compound & symmetry & case & measured & theory & remark & result \\
\hline
SiP & - & 2D form, +2% biaxial strain in its plane & - & r²SCAN & - & harmonic mean of the directional hole effective masses 1.326 m_e \\
PbSn2Se3 & P-3m1 & - & - & PBE & - & calculated band-gap energy 0.00 eV \\
hexagonal La₂O₃ & - & - & band gap 6.0 eV (indirect, approximate) & GW (G0W0@PBE) & - & calculated band-gap energy 5.45 eV \\
ordered GaP₀.₆As₀.₄ & R3m & +0.5% uniaxial strain along [0001] & - & PBEsol & - & lattice parameter a 3.903 Å; lattice parameter c 48.09 Å; density ρ 4.643 g cm⁻³; ⟨dNN⟩ 2.380 Å; minimum distance from P to its nearest neighbors 2.359 Å; longest P–neighbour distance in the first coordination sphere 2.381 Å \\
PbAl & R-3m & - & - & AM05 & - & density of states N(E) averaged over approximately EF ± 0.2 eV 0.473 states/eV per atom; Fermi velocity averaged over the Fermi surface 12.39 10⁵ m/s \\
EuAu₂CdGe & P4/nmm & - & - & PBE+U & - & largest local magnetic moment (spin contribution) 6.750 μB \\
ScCu3Ga2O6 & C2/m & - & - & PBE & doubtful & harmonic mean of the directional hole effective masses 4.610 m_e \\
KNbO3 & Pm-3m & on the lattice of AgNbO3 & unstrained KNbO3 (cubic, Pm-3m): highest zone-centre phonon 815 cm⁻¹ (1180 K, LO3 mode, IR reflectance) & LAK & without LO-TO splitting & highest-frequency Γ mode without LO–TO splitting 493 cm⁻¹ \\
Ba4PdO6 & R-3c & +2.4% biaxial strain in the (10-10) plane & - & PBEsol & - & calculated smallest direct gap 1.246 eV \\
ordered Cd₀.₅Hg₀.₅S & R3m & +0.5% uniaxial strain along [11-20] & - & HSE06@PBE & - & calculated band-gap energy 0.96 eV \\
ordered AlTe₀.₅Se₀.₅ & R3m & - & - & r²SCAN+D3(BJ) & doubtful: it includes the strain energy of another functional's geometry & ΔHf -0.59 eV per atom \\
ScBN2 & Pmm2 & on the lattice of AlBN2 & - & r²SCAN+rVV10 & - & ⟨dNN⟩ 1.506 Å; average Sc-site bond length (3 nearest neighbors) 1.842 Å \\